Computed values

Within PBEsol, the rearranged defect originating from N_Os in osmium silicide OsSi in Pm-3m, no. 221 (remark: not checked against measurements; a host atom left its site as it relaxed) is found to have a formation energy relative to the most stable N site in the extreme Os-rich limit, where a native defect has zero formation energy of 2.33 eV, a formation energy relative to the most stable N site in the extreme Si-rich limit, where a native defect has zero formation energy of 0.00 eV and a defect formation energy relative to the lowest-energy N site, with chemical potentials halfway between their extremes of 0.04 eV.